Q: What does transition-state theory on optB88-vdW//r²SCAN+rVV10 give for the reaction AcOH → OAc* + H* (by O-H scission, opening one of the surface's Si-O bonds; AcOH = acetic acid) on methylated amorphous SiO2 (a model of SiOCH), with 2.8 Si-CH3 and 1.4 OH per nm² (1.45 nm² cell, gas at 10 Pa) (remark: r2SCAN+rVV10 missed its lab check on sticking probabilities; a lower, reacted state exists; one patch of a glass that a learned potential made; the product can fall back, so it assumes a further step that takes 1 s; the slab may have a lower form; with estimated vibrations)?
A: The log10 of the net rate per site in s⁻¹, ignoring competing reactions (150 °C) is -14.6, the log10 of the net rate per site in s⁻¹, ignoring competing reactions (250 °C) is -14.6, the log10 of the net rate per site in s⁻¹, ignoring competing reactions (350 °C) is -14.5 and the log10 of the net rate per site in s⁻¹, ignoring competing reactions (450 °C) is -14.5.

Q: What does rev-vdW-DF2 give for RhH [Fm-3m] (remark: not checked against measurements)?
A: The harmonic free energy of formation at 200 °C (from solid Rh and H2 gas at 1 bar) is 0.156 eV/atom, the harmonic free energy of formation at 300 °C (from solid Rh and H2 gas at 1 bar) is 0.179 eV/atom and the harmonic free energy of formation at 400 °C (from solid Rh and H2 gas at 1 bar) is 0.201 eV/atom.

Q: What does rev-vdW-DF2 give for substitutional vanadium (V_W) in free-standing ML 2H-WSe₂ at 4% tensile biaxial strain (remark: a lower bound, as the guest's own compounds aren't counted; not checked against measurements)?
A: The formation energy when neutral (W-rich, with V from bcc V) is -0.31 eV and the formation energy when neutral (Se-rich, with V from bcc V) is -1.66 eV.

Task: estimate the HISS result for the Cᵢ defect in 4H-silicon carbide [P6₃mc, No. 186] (net spin 1 μB at charge +1 and 2 μB at charge 0) (remark: the spin is unsure; such values missed their lab check).
Answer: vertical emission energy if radiative (electron capture at charge +1) 1.41 eV, vertical photoionization energy (electron release from charge 0) 2.44 eV, vertical emission energy if radiative (hole capture at charge 0) 1.24 eV and vertical photoionization energy (hole release from charge +1) 2.27 eV

Task: estimate the ωB97X-D3(BJ) result for gaseous TiCpF3⁺ (doublet, cation of: (cyclopentadienyl)trifluorotitanium).
Answer: Hirshfeld charge on the Ti atom 0.73 e, Hirshfeld charge on the cyclopentadienyl ligand 0.78 e, Hirshfeld charge on each F atom -0.17 e, Hirshfeld spin population on the Ti atom 0.07, Hirshfeld spin population on the cyclopentadienyl ligand 0.87 and lowest Hirshfeld spin population on one F atom 0.00

Q: What does rev-vdW-DF2 give for an ordered monolayer of the phosphonic acid C8H19O3P (R-PO(OH)2 → RPO3* + H2, R = octyl) on bare (100) surface of TiN (remark: this kind of calculation missed its lab check)?
A: The packing density with the lowest energy per molecule (out of 3.2, 3.74 and 4.48) is 3.20 molecules/nm².

Task: estimate the CCSD(T)//PBE0-D3(BJ) result for the gas-phase reaction InH2Ph → InH + C6H6 (remark: not checked against measurements).
Answer: reaction enthalpy at 298 K -20.6 kJ/mol

Q: What does hybrid DFT (HSE06) give for V_N defect in the interface region of Si₃N₄ on Si(001) (0.2 Å into the amorphous Si3N4 from interface 2, at a site bonded to 3 Si) (remark: one site in one model; a nearby site is lower; a lower state of another sort isn't counted; this method missed its lab check)?
A: The transition level above valence band of Si (+3/+1) is 0.03 eV, the transition level below conduction band of Si (+3/+1) is 1.09 eV, the transition level above valence band of amorphous Si3N4 (+3/+1) is 1.47 eV, the transition level below conduction band of amorphous Si3N4 (+3/+1) is 2.97 eV, the transition level above valence band of Si (+1/0) is 0.64 eV and the transition level below conduction band of Si (+1/0) is 0.49 eV.

Q: What does r²SCAN+rVV10 give for the etch step *Ga + *NH2 + HF(g) → *Ga-F + NH3(g) (HF turning NH2 into NH3; once the site has reacted with 1 HF) on OH- and H-covered (10-10) face of GaN (one OH on each topmost gallium, one H on each topmost nitrogen) (0.99 nm² cell)?
A: The change in the cell's outward dipole (after the step, with any gaseous product gone, from the surface before the step) is -0.03 e Å.

Q: What does detailed balance with unit sticking on rev-vdW-DF2 give for WO₃ on W(110) (remark: this method missed its lab check on binding energies)?
A: The log10 of the desorption rate constant in s⁻¹ (200 °C) is -46.1, the log10 of the desorption rate constant in s⁻¹ (300 °C) is -35.0 and the log10 of the desorption rate constant in s⁻¹ (400 °C) is -27.3.

Q: What does HSE06-D3(BJ)//r²SCAN+rVV10 give for the reaction O-H* + HfCl4 → O-HfCl3* + HCl at a full inhibitor layer of butanethiol (bound by BuSH + OH* → C4H9S* + H2O; 3.1 per nm²), less one molecule per cell, on amorphous Ta2O5 with 4.7 OH per nm² (1.27 nm² cell) (remark: not checked against measurements; one patch of a glass that a learned potential made; the slab has a lower form)?
A: The reaction energy (from the separated reactants to the adsorbed products) is -1.22 eV.

Q: What does ωB97M-V with measured sublimation enthalpies give for the reaction Ir(acac)(CO)2(g) + 6 HCOOH(g) → Ir(s) + 13 CO(g) + 13/2 H2(g) + 3 H2O(g) (acac: acetylacetonate) (remark: this method missed its lab check)?
A: The reaction enthalpy at 298 K is 8.50 eV.

Q: What does HSE06 (relaxed in HSE06) give for one added water molecule (whole or as two hydroxyls) in amorphous Ga-Zn oxide (Ga:Zn = 1:5) (at a site beside a void where it rests at charge 0 as two hydroxyls, with O bonded to Zn at 2.01 Å, Zn at 2.05 Å, Zn at 2.09 Å, and O bonded to Ga at 1.94 Å, Zn at 2.07 Å, Zn at 2.12 Å, Fermi level at the conduction band minimum, against water vapour) (remark: a learned potential made the glass; not checked against measurements, and a related check on crystals missed; without dispersion; one site in one model; includes a lasting rearrangement of the glass)?
A: The formation energy (charge 0) is -1.07 eV.

Q: What does r²SCAN+rVV10 give for a 5-atom Mo cluster on Mo(110) (lowest flat-lying form)?
A: The shortest Mo-Mo distance within the cluster is 2.47 Å, the shortest distance to a surface Mo atom is 2.40 Å, the net Bader charge on the cluster is -0.49 e, the net Hirshfeld spin moment on the cluster is 0.0 μB and the adhesion energy against the free cluster frozen in this shape (positive if bound) is 18.68 eV.

Q: What does ωB97M-V//ωB97X-D3(BJ) give for the gas-phase dissociation ZrCl3Br⁻ → ZrCl2Br⁻ + Cl (remark: not checked against measurements; a ground state's spin is unsure; spin-contaminated)?
A: The dissociation energy at 0 K is 5.15 eV.

Q: What does r²SCAN+rVV10 give for SiMe4 adsorbed on bare NiAl(110) (coverage 1.08 per nm², intact)?
A: The net Bader charge on the adsorbate is -0.05 e and the work function change on adsorption is -0.14 eV.

Task: estimate the rev-vdW-DF2 result for the HCOOH/β-Mo₂N(001) adsorption system, bare surface (coverage 0.69 per nm², intact) (remark: the same calculation in r2SCAN+rVV10 missed its lab check; the surface is metastable, as it has a lower form).
Answer: adsorption energy (negative if bound) -1.72 eV

Q: What does r²SCAN+rVV10 give for a single Ru adatom on Cu(111) with Mg in a quarter of its top layer (remark: functionals disagree on its spin; the added element's arrangement is assumed)?
A: The distance to the nearest Cu atom (at its lowest site) is 2.42 Å, the height above the clean surface's outermost atom (at its lowest site) is 1.17 Å, the Bader charge (at its lowest site) is -0.66 e and the magnitude of its Hirshfeld spin moment (at its lowest site) is 1.94 μB.

Task: estimate the DFT (r2SCAN) result for an O atom (bonded to 1 In and 3 Zn; 2.50 Å from the defect) at an O vacancy (charge +2; the missing O was bonded to 2 In and 1 Zn; nearest metals In at 2.1 Å, In at 2.4 Å, Zn at 2.7 Å, Ga at 3.1 Å and Zn at 3.4 Å) in amorphous mixed oxide of indium, gallium and zinc in the atomic proportions 2:1:2 (remark: not checked against measurements; a learned potential made the glass; without the cell's charged background, about 0.2 eV higher per unit of positive charge; with the core hole its sign may differ).
Answer: initial-state O 1s binding-energy shift (relative to its element's mean in the defect-free film) 0.45 eV and initial-state O 1s binding-energy shift (relative to the same atom without the defect) 0.53 eV

Task: estimate the r²SCAN ΔSCF on r²SCAN+rVV10 geometries result for a C atom (bonded to 3 H and Al) of intact adsorbed AlHMe2 on p(2×2) asymmetric-dimer reconstruction of clean Si(100) (coverage 0.85 per nm²) (remark: its lab check passed, but had no case like this; at best metastable, as a reacted form is lower).
Answer: core-level C 1s binding energy (from the vacuum level of the adsorbate-free surface, calibrated to one measured line) 289.10 eV

Task: estimate the r²SCAN-D4//ωB97X-D3(BJ) result for gaseous FeCp (name: (cyclopentadienyl)iron) (remark: a ground state's spin is unsure).
Answer: electronic energy of the quartet relative to the sextet 0.36 eV

Task: estimate the rev-vdW-DF2 result for the Si-terminated CoSi₂(111) slab with one O atom substituted for Si in its uppermost atomic plane (O relaxes off the site).
Answer: height of O above the clean surface's top atoms -0.32 Å, displacement of O from the lattice site 0.95 Å, distance from O to the nearest Si 1.73 Å, distance from O to the nearest Co 1.92 Å, Bader charge of O -1.26 e and largest displacement of a host atom 0.14 Å

Task: estimate the hybrid DFT (HSE06) result for the (O_N + V_Si) complex in disilicon dinitride oxide (Si₂N₂O) [Cmc2₁, No. 36] (charge -2, spin 1/2, about C1 symmetry, nucleus: N with 2 Si at 1.64 Å, 2.73 Å from the atom with the most spin).
Answer: isotropic ¹⁴N hyperfine coupling a 37.2 MHz, axial ¹⁴N hyperfine coupling b (A∥ = a + 2b) 9.07 MHz, quadrupole coupling eQVzz/h of ¹⁴N -1.40 MHz, field-gradient asymmetry η 0.52, net spin on the atom (in its Voronoi cell) 0.185 electrons and net s spin on the atom (in its PAW sphere) 0.015 electrons

Task: estimate the DFT (r2SCAN) result for antipolar orthorhombic (Pbca) ZrO₂ doped with 6.25 cat.% Ti (clamped to the polar phase's (111) plane at +2% biaxial strain, in its own lowest orientation, one quasi-random Zr30Ti2O64 cell) (remark: not checked against measurements).
Answer: calculated band gap (counting any defect levels) 3.26 eV